With WC, we obtain for NiCuAl2 (P2/m) (+1% biaxial strain in the (001) plane) a theoretical VBM–CBM gap of 0.00 eV.

Calculations on Pd3Al (Pm-3m) (on the lattice of Ni3Al) with EAM (force field) yield a lowest ω_opt(Γ) (< 0 if imaginary) of 179.5 cm^-1.

With DFT-PBEsol, we obtain for orthorhombic ordered AlP0.8As0.2 (Imm2) (-3% uniaxial strain along [100]) (remark: doubtful) a relative permittivity ε_r (electronic contribution, averaged over directions) of 8.586 and a static refractive index n(0) averaged over directions of 2.930.

Calculations on tetragonal CSiSn2 (P-4m2) with DFT-PBEsol (remark: doubtful) yield a density of states within about 0.2 eV of the Fermi energy of 0.108 states/eV per atom.

Calculations on trigonal N3NbZr2 (P-3m1) with WC yield a density of states within about 0.2 eV of the Fermi energy of 0.356 states/eV per atom.

Calculations on hexagonal FePd (iron palladium) (P6_3/mmc) (+1.8% shear strain between [1-100] and [0001]) with DFT-PBEsol yield a theoretical VBM–CBM gap of 0.00 eV.

With DFT (LDA), we obtain for trigonal ordered Ge0.75Si0.25 (P-3m1) (+1% biaxial strain in the (11-20) plane) a theoretical VBM–CBM gap of 0.00 eV.

With SevenNet-l3i5 (machine-learned potential), we obtain for Sn2Si2CGe3 (Cmm2) a Debye temperature Θ_D from the average sound velocity of 270.4 K.